Calculated properties

Compound; Space group; Case; Theory; Lowest plasmon resonance energy (max-conductivity or avg. polarization) [eV]
MgZr3N4; Pm-3m; wavelength: 633, thickness: 10; r²SCAN, for the best-conducting or the mean polarisation; 2.51